r2SCAN+rVV10//rev-vdW-DF2 predicts that the surface step cyclo[CH2CH2CH2CH2CHCH]* → cyclo[CH2CH2CH2CHCHCH]* + H* on the Si-terminated C54-TiSi2(111) surface (remark: not checked against measurements) has a ΔE_rxn (species adsorbed separately) of 0.45 eV.
HSE06 predicts that migration of the Sn_Si–V_Si pair in 4H-carborundum (path: the lowest for long-range travel within one plane, charge 0) (remark: not checked against measurements) has a migration energy barrier of 6.32 eV.
rev-vdW-DF2//r2SCAN+rVV10 predicts that the reaction Mg* + 2 Cl* + 2 pyridine(g) → Mg vacancy + MgCl2(py)2(g) (py = pyridine) at a top Mg atom (originally bonded to 5 Cl) on MgCl2 (10-14) surface (cell area 1.56 nm²) (remark: not checked against measurements) has an energy change of the overall reaction per etched atom of 0.55 eV.
r2SCAN + harmonic transition-state theory predicts that interstitial N (N_i) diffusion in orthorhombic NiSi (nickel monosilicide) in Pnma (slowest axis ∥ [010]) (remark: not checked against measurements; one hop wasn't confirmed by a DFT saddle, so a barrier may be higher; reaching this path from the most stable site may cost more) has a log₁₀ D (D in m²/s) at 100 °C of -21.3, a log₁₀ D (D in m²/s) at 400 °C of -14.6, a log₁₀ D (D in m²/s) at 800 °C of -11.4, an apparent activation energy of the diffusion coefficient at 400 °C of 1.12 eV and a log₁₀ of the diffusivity prefactor in m²/s at 400 °C of -6.2.
HSE06-D3(BJ)//r2SCAN+rVV10 predicts that the reaction Si2H6(g) → SiH3* + SiH3* (dissociative adsorption; SiH3 goes to the Si atom and SiH3 to the Ge atom) at two neighbouring rebonded atoms at a step's foot (bare Si and bare Ge) on otherwise H-passivated Si(001)-2×1 surface with rebonded SB steps (surface supercell of 4.73 nm²) (remark: r2SCAN+rVV10 missed its lab check on barriers) has an activation energy from the adsorbed state of 0.36 eV, a ΔE‡ measured from the infinitely separated reactants of -0.36 eV and a reverse activation barrier E_a(rev) of 2.39 eV.
HSE06 (partly with r2SCAN force constants) + T-matrix and Boltzmann transport gives a W_Ga center in rhombohedral ZnInGaO4 (IGZO) in R3m (ordered approximant, 1e20 defects/cc, each with charge +3, excl. free-carrier scattering, directional avg.) (remark: the same calculation in r2SCAN missed its lab check on dopants that give free carriers; the real, disordered material conducts heat much less well) a lattice thermal conductivity κ_L at 300 K in the mass-only approximation for defect scattering of 21.8 W/m-K.
r²SCAN predicts that a Mg_Nb center in tetragonal Al3Nb (niobium trialuminide) in I4/mmm (D0_22 structure) (remark: not checked against measurements; may not be converged with the cell's size) has a formation energy relative to the most stable Mg site in the extreme Al-rich limit, where a native defect has zero formation energy of 0.00 eV, a formation energy relative to the most stable Mg site in the extreme Nb-rich limit, where a native defect has zero formation energy of 3.15 eV and a formation energy relative to the most stable Mg site, at the midpoint of the chemical potential range of 0.96 eV.
LDA predicts that rutile-type TiO2 with 1 substitutional Mg on the Ti sublattice and 1 vacancy on the O sublattice per 8-formula-unit cell (coherent epitaxial (101) film on RuO2, most stable of the arrangements tested, P1 structure) (remark: not checked against measurements; for one orientation of the dopants) has a ΔE_strain relative to the unstrained structure of 20.0 meV per formula unit, a mean in-plane stress σ_∥ (tension positive) of -5.6 GPa, an in-plane strain imposed via the basal lattice parameter (positive = tensile) of -2.95 % and an in-plane strain imposed via lattice parameter c (positive = tensile) of 4.24 %.
r²SCAN predicts that a Zn atom (bonded to 4 O; 3.37 Å from the defect) at interstitial H (charge -1; as H on metal; nearest metals Ga at 1.6 Å, Zn at 2.1 Å, In at 3.1 Å, Zn at 3.2 Å and In at 3.3 Å) in a-InGaZnO (In:Ga:Zn = 3:1:2) (remark: not checked against measurements; a learned potential made the glass; usually not the lowest form at this charge; includes a lasting rearrangement of the glass; without the cell's charged background, about 0.2 eV higher per unit of positive charge; with the core hole its sign may differ) has an initial-state contribution to the Zn 1s binding energy shift from the average over Zn atoms in the defect-free film of -0.38 eV and a ΔE_B(Zn 1s, initial state) with respect to the same site in the defect-free cell of 0.06 eV.
rev-vdW-DF2 predicts that an ordered monolayer of the thiol C4H10S (R-SH → RS* + ½ H2, R = butyl) on (100) face of bare copper (3.94 molecules/nm², 1 per cell) (remark: not checked against measurements) has a work function of the bare surface of 4.81 eV.
r2SCAN ΔSCF on r2SCAN+rVV10 geometries gives an S atom (in C6H5S; bonded to C, and to 3 W of the surface) of reacted PhSH (split into C6H5S (on W) and H (on W)) on clean (110) surface of tungsten (adsorbate coverage of 0.88 per nm²) (remark: not checked against measurements; other products may be lower) a core-level S 2p3/2 binding-energy shift (relative to S bonded to H and C in gaseous PhSH, after adding the adsorbate-free surface's work function) of -1.46 eV, an initial-state part of the S 2p3/2 shift (relative to S bonded to H and C in gaseous PhSH, after adding the adsorbate-free surface's work function) of 1.85 eV and a final-state (screening) part of the S 2p3/2 shift (relative to S bonded to H and C in gaseous PhSH, after adding the adsorbate-free surface's work function) of -3.31 eV.
detailed balance with unit sticking on RPBE//rev-vdW-DF2 gives Al(CH3O)Cl2(ads) on Al3Ta(110) with Al termination (remark: the same calculation in rev-vdW-DF2 missed its lab check on binding energies) a log10 k_des (s⁻¹) at 200 °C of -1.2, a log10 k_des (s⁻¹) at 300 °C of 2.1 and a log10 k_des (s⁻¹) at 400 °C of 4.3.
rev-vdW-DF2 gives the splitting of surface-bound MoO2(NH3)Cl into surface-bound MoO2(NH2)Cl and one hydrogen adatom on the (001) face of beta-Mo2N terminated by molybdenum and nitrogen (remark: this method missed its lab check) an activation barrier relative to the adsorbed reactant of 0.50 eV.
r2SCAN on r2SCAN+rVV10 geometries gives one H2O molecule in glassy TiO2 (bottleneck geometry for a single cell: centre to nearest atom of the empty glass 2.04 Å, shortest guest–glass separation H···O 1.59 Å) (remark: not checked against measurements; a learned potential made the glass; for the intact gas, which may also react with the glass; the gas only turns or shifts at the saddle; a lower path may be missing) a permeation barrier (highest point on the lowest-barrier path through the glass, relative to the free gas) of 1.69 eV and a diffusion barrier (highest point on the lowest-barrier path through the glass, relative to the lowest-energy site) of 1.98 eV.
optB88-vdW//r2SCAN+rVV10 predicts that the reaction Si-H* + Mo(PhEt)2 → Si-Mo(PhEt)(PhEt·H)* (Mo(PhEt)2 = bis(ethylbenzene)molybdenum) on silicon (100) surface, 2×1 dimer reconstruction, with one hydrogen atom on each dimer atom (supercell area of 1.18 nm²) (remark: r2SCAN+rVV10 missed its lab check on barriers; a lower path may exist; an electron probably moves on adsorption; crowded by its periodic images; the saddle may be that of another motion) has an activation barrier from the adsorbed state of 1.38 eV.
r2SCAN-D4//ωB97X-D3(BJ) gives dissociative electron ionisation of an isolated C6F14 molecule into CF3CF2CF2CF2CF2CF2⁺, atomic fluorine and 2 outgoing electrons (parent molecule: perfluorohexane) a thermodynamic threshold energy at 0 K of 14.04 eV.
rev-vdW-DF2 predicts that the band of the Si-O stretch of OH bonded to Si (mixed with the bend of OH bonded to Si; motion of the slab's own bonds; 3 modes per cell) at the reacting site before the step O-H* + MoOCl4 → O-MoOCl3* + HCl on hydroxylated (101) face of α-cristobalite SiO2 with 4.9 OH nm⁻² present as single silanols (simulation cell of 1.6 nm²) has a mean bond length ⟨r⟩ of the stretching bonds of 1.645 angstrom.
r2SCAN+rVV10 gives one H2 molecule in amorphous porous organosilicate (SiCOH) with a 2:3 molar ratio of methyl groups to silicon (Si27C18O45H54 structural model) (most favorable site in one cell, center to nearest glass atom 2.7 Å before insertion, shortest contact after insertion 2.56 Å for H–H, no thermal motion) (remark: the glass is a bond-switching model) a highest harmonic frequency from the guest-only partial Hessian of 4370 1/cm, a 2nd highest guest harmonic frequency in the frozen-host approximation of 220 1/cm, a 3rd highest harmonic frequency of the guest (host atoms fixed) of 200 1/cm and a 4th highest harmonic vibrational wavenumber of the guest in the rigid glass of 130 1/cm.
a collision-limit estimate on ωB97M(2)//PBE0-D3(BJ) with Lindemann falloff gives the gas-phase reaction IrO3 → IrO2 + O (remark: not checked against measurements) a log10 of an upper bound on the rate constant in s⁻¹ at 300 °C, in 100 Pa of N2 of -23.9.
r2SCAN+rVV10 predicts that the reaction [C4H11O3P]* + Ru(dmbd)(CO)3 → [C4H11O3P]Ru(dmbd)(CO)2* + CO (Ru(dmbd)(CO)3 = tricarbonyl(2,3-dimethylbutadiene)ruthenium) at a full inhibitor layer of butylphosphonic acid (bound by BuPO3H2 → PC4H10O3* + ½ H2; 5.7 per nm²), less one molecule per cell, on bare Ru(0001) (1.57 nm² cell) (remark: a spectator ligand has slipped on or left its metal; the reference layer relaxed to a lower form) has a reacting Ru–O bond distance at the saddle point of 2.35 angstrom and a reacting Ru–C bond distance at the saddle point of 2.91 angstrom.
PBEsol predicts that calcium-doped Hf0.5Zr0.5O2 in the polar Pca2_1 phase, Ca on 3.12% of cation sites with compensating V_O on 1.56% of O sites ((001) thin film under -1% epitaxial strain, equal biaxial, one Zr16Hf15CaO63 SQS supercell, single-domain, Cartesian 1 along the longest lattice vector of the polar cell, 3 along +P with fluorite as the zero of polarization) (remark: not checked against measurements) has an elastic tensor component C11 of 396 GPa, an elastic tensor component C22 of 378 GPa, an elastic tensor component C33 of 387 GPa, an elastic tensor component C23 of 136 GPa, an elastic tensor component C13 of 131 GPa and an elastic tensor component C12 of 171 GPa.
transition-state theory on rev-vdW-DF2//r2SCAN+rVV10 predicts that the reaction O-InMe2* + H2O → O-InMe(OH)* + CH4 (co-reactant's ligand exchange; following O-H* + InMe3 → O-InMe2* + CH4; the grafted In is bonded to one O and one OH of the surface) on hydroxylated ZnO (wurtzite) (0001), 5.6 bridging OH/nm^2 (surface supercell of 1.08 nm²) (remark: r2SCAN+rVV10 missed its lab check on barriers; the polar slab has an unscreened field) has a log10 of the rate coefficient in s⁻¹ for crossing the barrier out of the adsorbed state at 400 °C of 5.4.
r2SCAN+rVV10 on rescaled r2SCAN geometries gives a H_i center in hexagonal VSi2 (vanadium disilicide) in P6_222 (1 bar H2 atmosphere, in the absence of compound formation) (remark: not checked against measurements) a log10 of the equilibrium concentration of dissolved H in atoms per host atom at 100 °C of -16.3, a log10 of the equilibrium concentration of dissolved H in atoms per host atom at 400 °C of -10.7 and a log10 of the equilibrium concentration of dissolved H in atoms per host atom at 800 °C of -8.1.
HSE06 (partly with r2SCAN force constants) + T-matrix and Boltzmann transport predicts that a P_Al center in AlSb (aluminium antimonide) (neutral charge state) (remark: the same calculation in r2SCAN missed its lab check; from a small supercell, whose images affect the defect strongly) has a lattice thermal conductivity (LTC) with 1 × 10^17 defects/cm^3 at T = 300 K of 68.0 W/m-K, a 300 K lattice thermal conductivity at a defect density of 1E18 cm-3 of 63.7 W/m-K, a lattice heat conductivity for 1 × 10¹⁹ defects per cubic centimeter at 300 K of 45.7 W/m-K, a k_ph (300 K, defect conc. 1e20 cm⁻³) of 18.4 W/m-K and a phonon thermal conductivity at 300 K and a defect density of 1 × 10²¹ cm⁻³ of 4.95 W/m-K.
dielectric-dependent range-separated hybrid r2SCAN gives free-standing pentagonal PdS2 ML with S on one Pd site (remark: a charge is only barely stable; such values missed their lab check) a (1−/0) defect level above the top of the valence band of 2.75 eV, a (1−/0) defect level below the bottom of the conduction band of 0.00 eV and an ε(0/-1) vs. vacuum of -3.77 eV.
rev-vdW-DF2//r2SCAN+rVV10 gives the reaction N-H* + Si(nPr)(OMe)3 → N-Si(nPr)(OMe)2* + MeOH (Si(nPr)(OMe)3 = trimethoxy(propyl)silane) on AlN(0001) with three NH2 and one NH3 per four surface Al atoms (supercell area of 1.00 nm²) (remark: r2SCAN+rVV10 missed its lab check on barriers; a higher saddle may lie on the way; the polar slab has an unscreened field) an activation barrier from the adsorbed state of 1.67 eV and a transition-state level, with the zero of energy at the separated reactants of 0.94 eV.
a collision-limit estimate on ωB97M(2)//PBE0-D3(BJ) predicts that the gas-phase reaction BiCl2(OMe) → BiCl2 + OMe (remark: not checked against measurements) has an upper bound on log10(k∞/s⁻¹) at 200 °C of -10.2, an upper bound on log10(k∞/s⁻¹) at 300 °C of -5.2 and an upper bound on log10(k∞/s⁻¹) at 400 °C of -1.6.
harmonic transition-state theory on optB88-vdW//rev-vdW-DF2 predicts that H loss from cyclo[C(CH2CH3)CH2CH2CH2CH]* to the surface, giving cyclo[C(CH2CH3)CH2CH2CHCH]* + H*, on Ir(211) (remark: the same calculation in rev-vdW-DF2 missed its lab check on barriers) has a log10 of the forward rate coefficient in s⁻¹ at 200 °C of 10.5, a log10 of the forward rate coefficient in s⁻¹ at 300 °C of 10.9, a log10 of the forward rate coefficient in s⁻¹ at 400 °C of 11.3, a lg(k_rev/s⁻¹) at 300 °C, site-normalised, unit coverages of 4.6 and a log10 of the reactive uptake coefficient per gas-surface collision at T = 300 °C of 0.0.
r²SCAN predicts that interstitial H in amorphous In-Ga-O with an In/Ga atomic ratio of 1/2 (0 charge state, H–Ga bond length 2.11 Å, shortest H···O distance 2.28 Å) (remark: a learned potential made the glass) has a Bader charge on H of -0.05 e.
PBE0-D3(BJ)//ωB97X-D3(BJ) gives the ScCl3⁻ + H2O channel of dissociative attachment to ScCl3(OH2) in the gas phase (remark: not checked against measurements) a thermodynamic threshold energy at 0 K of -0.66 eV.
LC-ωPBE-D3(BJ)/SMD//B3LYP-D4 with no outer waters gives the complexation equilibrium Au(H2O)2⁺ + C6H5N3 = Au(C6H5N3)(H2O)⁺ + H2O in aqueous medium (ligand, in any protonation state: benzotriazole) (remark: the same calculation in ωB97M-V/SMD missed its lab check; the method's mean absolute error on like measurements is 8.8 log units) a log stability constant (log₁₀ K) at 25 °C of 10.8.
HSE06 gives N on O's site next to interstitial H in HfSiO4 in I41/amd (charge -1, spin 1/2, about C1 symmetry, nucleus: Si with 4 O at 1.61 to 1.63 Å, 3.68 Å from the atom with the most spin) (remark: this charge is never the stable one; the isotropic part lacks core polarization) a ²⁹Si principal hyperfine coupling constant (smallest in magnitude) of -0.10 MHz, a ²⁹Si principal hyperfine coupling constant (intermediate in magnitude) of -0.77 MHz and a largest-magnitude principal value of the ²⁹Si hyperfine tensor of -3.82 MHz.